{"compound": "LiCo3Ga4", "space_group": "Pmmm", "method": "r²SCAN", "K_0 [GPa]": 127}